At the r2SCAN level, Ta3NbN4O4 [Cm] shows a shortest Nb nearest-neighbour distance of 1.901 Å and a longest Nb bond length in the first coordination shell of 2.245 Å.